Simulation summary

Formula, Symmetry, Case, Functional, Remark, Result
Ni₅HfSc₄, #123, -, r²SCAN, -, density of states within about 0.2 eV of the Fermi level 0.702 states/eV per atom
Ni₃Pd₃Co₄, #156, -, HSE06, -, density of states within about 0.2 eV of the Fermi level 0.398 states/eV per atom; spin polarisation near the Fermi level -40.75 %; largest spin moment on one atom 2.225 μB
Mo₅NbW₄, #123, fixed Ta₄NbMo₅ cell, PBEsol, doubtful, density of states within about 0.2 eV of the Fermi level 0.610 states/eV per atom
ordered Hf₀.₅Zr₀.₅MoN₂, #160, -, PBEsol, -, density of states within about 0.2 eV of the Fermi level 0.580 states/eV per atom
NiNbSi₃, #65, -1.6% uniaxial strain parallel to [001], r²SCAN, -, "density of states within about 0.2 eV of the Fermi level 0.484 states/eV per atom; energy relative to the unstrained cell 2.409 meV/atom; uniaxial stress, positive in tension -3.253 GPa"
Sr4CuAg3Zn2, Cm, -1% biaxial strain in the (001) plane, SG4, doubtful, density of states within about 0.2 eV of the Fermi level 0.508 states/eV per atom
AlB₂NSb₂, #156, -, PBEsol, -, density of states within about 0.2 eV of the Fermi level 0.103 states/eV per atom; shear modulus (Hill average) 68.63 GPa; Young's modulus (Hill average) 170.2 GPa; elastic constant C11 220.0 GPa; elastic constant C12 60.79 GPa; elastic constant C13 41.72 GPa
Hf₄N₃, #166, under biaxial strain of +3% in the (0001) plane, vdW-DF-cx, -, density of states within about 0.2 eV of the Fermi level 0.358 states/eV per atom